Within TASK, cubic Ag$_3$NaS$_4$Ti [P-43m] is found to have a mean electron effective mass of 2.41 electron masses. monoclinic Hg$_3$MgSSe$_3$ [Pm] was studied in SOGGA11, where its mean electron effective mass equals 0.10 electron masses. Within GGA-PBEsol, monoclinic GeLi$_2$PbSeTe$_3$ [Cm] is found to have a mean electron effective mass of 0.46 electron masses. Within r²SCAN, rhombohedral Hg$_3$Pb$_2$Se$_5$ [R3m] (remark: doubtful: the gap is so narrow that the bands may be inverted) is found to have a mean electron effective mass of 0.06 electron masses. Within GGA-PBEsol, tetragonal BeCd$_3$O$_4$ [I-42m] is found to have a mean electron effective mass of 0.11 electron masses. orthorhombic Al$_2$O$_4$Sr [Ama2] was studied in r²SCAN+rVV10, where its mean electron effective mass equals 0.45 electron masses. Within r²SCAN+D3(BJ)-ATM, orthorhombic LaLuSe$_3$ [Pnma] is found to have a mean electron effective mass of 1.09 electron masses. Within HSE, monoclinic AgSr$_2$Te$_4$Y [P2/m] is found to have a mean electron effective mass of 0.38 electron masses. orthorhombic Ba$_2$CaO$_4$Zn [Cmmm] was studied in GGA-PBEsol, where its mean electron effective mass equals 0.33 electron masses. Within GGA-PBEsol, cubic Na$_3$NbSe$_4$ [I-43m] is found to have a mean electron effective mass of 0.85 electron masses. InGaS2Te [Cc] was studied in optPBE-vdW, where its mean electron effective mass equals 0.23 electron masses. Within r²SCAN+rVV10, tetragonal AsKLiNaS$_4$ [I-4] is found to have a mean electron effective mass of 0.80 electron masses. Within DFT-LDA, trigonal Ba$_3$HfO$_9$PbSn [P3m1] is found to have a mean electron effective mass of 0.25 electron masses. orthorhombic CaCd$_3$O$_4$ [Pmmm] was studied in HSEsol, where its mean electron effective mass equals 0.21 electron masses. monoclinic CdN$_6$ [C2] was studied in optB88-vdW (remark: doubtful), where its mean electron effective mass equals 0.77 electron masses. orthorhombic FrHPd [Cmcm] was studied in optB88-vdW, where its mean electron effective mass equals 0.51 electron masses. orthorhombic Al$_2$BiLaO$_6$ [Imm2] was studied in AM05, where its mean electron effective mass equals 0.38 electron masses. tetragonal Al$_3$CuP$_2$Se$_2$ [P-4m2] was studied in HLE17, where its mean electron effective mass equals 0.50 electron masses. rhombohedral Cd$_5$SSe$_5$Zn [R3] was studied in r²SCAN, where its mean electron effective mass equals 0.11 electron masses. trigonal AlAs$_5$Ga$_5$P [P3m1] was studied in r²SCAN, where its mean electron effective mass equals 0.14 electron masses. orthorhombic Cd$_2$SSe$_3$Zn$_2$ [Amm2] was studied in GGA-PBEsol, where its mean electron effective mass equals 0.08 electron masses. trigonal BaHMgSb [P3m1] was studied in optB88-vdW, where its mean electron effective mass equals 0.29 electron masses. 2H-AlCuO$_2$ was studied in GGA-PBEsol, where its mean electron effective mass equals 0.68 electron masses. Within r²SCAN, tetragonal O$_8$PbZr$_3$ [I-42m] is found to have a mean electron effective mass of 0.91 electron masses.